We ran revTPSS on H$_{i}^{0}$ in Sr$_{3}$AlO [Pm-3m] (40-atom supercell, referenced to the pure elements) (remark: doubtful: it includes the strain energy of another functional's geometry) and found that its defect formation energy is -0.69 eV.
When barium silicofluoride (BaSiF$_{6}$) [Fm-3m] is calculated with HSE12+SOC, the calculated bandgap is 9.66 eV.
When Zr$_{6}$Fe$_{7}$ [R-3m] is calculated with PBEsol, the ΔH$_{f}$ is -0.21 eV per atom.
When the (11-20) surface of KSmS2 [R-3m] (4.1 Å film) is calculated with PBEsol+SOC, the total magnetic moment per atom is 1.24 μ_B/atom.
We ran HSE06 on V$_{Mn}^{0}$ in Ta$_{2}$MnSe$_{4}$ [P-1] (28-atom supercell) and found that its total spin moment per cell is 3.925 μB and its largest local spin magnetic moment μ$_{spin}$ is 4.374 μB.
We ran r2SCAN+SOC on Ca substituting for Mg in MgZr4Cu [P4/mmm] (1 in 4) and found that its substitution energy E$_{sub}$ is 0.97 eV.
When a 2D slab of TaSn$_{2}$S$_{4}$Se$_{2}$ [Cm] (1L) is calculated with vdW-DF-cx (remark: doubtful: it includes the strain energy of another functional's geometry), the ΔH$_{f}$ is -0.56 eV per atom.
When Sr$_{Ir}$ in IrSn [P-3m1] (1/18 substitution) is calculated with PBEsol, the near-Fermi-level density of states (DOS, window half-width ≈ 0.4 eV) is 0.434 states/eV per atom.
We ran PBEsol on Co$_{Fe}$ in Fe$_{3}$Pt [Pm-3n] (1/24 substitution) and found that its near-Fermi-level density of states (DOS, window half-width ≈ 0.4 eV) is 0.899 states/eV per atom, its spin polarization near the Fermi level is -43.97 %, its total spin moment per cell is 66.89 μB and its largest local spin magnetic moment μ$_{spin}$ is 2.775 μB.
We ran PBEsol+U on the (001) surface of BaTiO3 [C2/c] (8.9 Å film) (remark: doubtful: it includes the strain energy of another functional's geometry) and found that its γ$_{surf}$ is 0.66 J/m².
We ran PBEsol on Bi substituting for Sn in Ag2HgSnS4 [Pmn21] (1 in 4) (remark: doubtful: the moment doesn't fit the electron count, so bands are partly filled on this k-mesh) and found that its total spin moment per cell is 0.878 μB and its largest local spin magnetic moment μ$_{spin}$ is 0.126 μB.
We ran PBEsol on MgCd$_{2}$SSe$_{2}$ [Imm2] (remark: doubtful) and found that its directionally averaged hole effective mass (harmonic mean) is 0.314 m_e.